First-principles data

According to GGA-PBEsol, CaO6WZr (space group P312) has a mean electron effective mass of 2.44 m_e.